Calculated properties

formula, system, functional, remark, average metal–OH bond length of surface μ_3-OH [angstrom], "avg. OH Bader charge (at the surface, bound to 3 cations) [e]", mean bond distance from surface O to its 2 nearest-neighbor cations [angstrom], average Bader charge of 2-fold coordinated surface O [e]
a free-standing (101) film of 8 cation layers cut from non-polar orthorhombic (Pbcn) HfO2, "indexed on a 4.9 × 5.7 × 5.2 Å cell, with 2 H2O taken up on each face per 41 Å² cell", r2SCAN+rVV10, not checked against measurements, 2.29, -0.69, 2.03, -1.31